Computed values

LAK predicts that In₂Al₂SbPAs₂ (Pm) (remark: doubtful: it includes the strain energy of another functional's geometry) has a ΔH_mix relative to InAlPAs (Pmn21) and InAlSbAs (Pmn21) of 19.61 meV atom⁻¹.